First-principles data

[rev-vdW-DF2] Si2H6(ads) → SiH3SiH2(ads) + H(ads) on acetylacetonate-covered Rh(111) (1.9 ligands/nm²), 1.57 nm² cell, acac: acetylacetonate (remark: this method missed its lab check on clean surfaces' barriers; any barrier to entering the layer is left out; the saddle is mainly another motion than the bond's breaking): Ea,app (from the gas-phase reactant) = 0.15 eV
[optB88-vdW//rev-vdW-DF2] SiCl2I2(ads) → SiCl2I(ads) + I(ads) on Si-terminated tetragonal MoSi2(112) (remark: the same calculation in rev-vdW-DF2 missed its lab check): Ea,app (from the gas-phase reactant) = -0.95 eV
[r2SCAN+rVV10//rev-vdW-DF2] the reaction AlH3(N(CH3)3)* → AlH2(N(CH3)3)* + H* on Al-terminated RuAl(100) precovered with 22.3 Ru per nm², 1.07 nm² cell (remark: the same calculation in rev-vdW-DF2 missed its lab check on clean surfaces' barriers; may include the slab's own magnetism; the layer is metastable): Ea,app (from the gas-phase reactant) = -5.60 eV, ΔEa,app (covered − clean), with gas-phase reference states = -4.28 eV
[r2SCAN+rVV10//rev-vdW-DF2] hydrogen transfer to the surface (SiH3Cl* → SiH2Cl* + H*) on Si-terminated C54-TiSi2(111) with an initial Cl adatom density of 10.3 nm⁻², A = 1.36 nm² (remark: the same calculation in rev-vdW-DF2 missed its lab check on clean surfaces' barriers; the layer has a lower arrangement that the search missed; the surface itself rearranges; counts from the reactant's rearranged layer; the top may be too high, as its layer is in a higher form than the reactant's; may include a further rebuilding of the surface): Ea,app (from the gas-phase reactant) = 1.10 eV
[rev-vdW-DF2] reaction Ru(acac)2(CO)2* → Ru(CH3C(O)CHC(CH2)O)(acac)(CO)2* + H* on Ru(0001) precovered with 13.2 Al per nm², 1.59 nm² cell, acac: acetylacetonate (remark: this method missed its lab check on clean surfaces' barriers; the surface itself rearranges; the search may have missed a lower arrangement of the layer): Ea,app (from the gas-phase reactant) = -1.98 eV
[RPBE//rev-vdW-DF2] reaction Al(C2H5)2(acac)* → Al(C2H5)(acac)* + C2H5* on Al/Ir-terminated IrAl(110), acac: acetylacetonate: Ea,app (from the gas-phase reactant) = 1.00 eV
[r2SCAN+rVV10//rev-vdW-DF2] the reaction Al(C2H5)2(EtCp)* → Al(C2H5)2* + (EtCp)* on Al/Ni-terminated NiAl(110) (remark: the same calculation in rev-vdW-DF2 missed its lab check; only an estimate, as no saddle converged): Ea,app (from the gas-phase reactant) = -1.27 eV
[optB88-vdW//rev-vdW-DF2] reaction SiH2I2* → SiH2I* + I* on Si-terminated PtSi(011) (axes b < a < c) precovered with 6.3 Cl per nm², A = 1.58 nm² (remark: the same calculation in rev-vdW-DF2 missed its lab check on clean surfaces' barriers; the barrier may be too high, as the path starts above the reactants' lowest state; the layer rearranges into a higher form than its reference, and a lower one may exist): Ea,app (from the gas-phase reactant) = 1.22 eV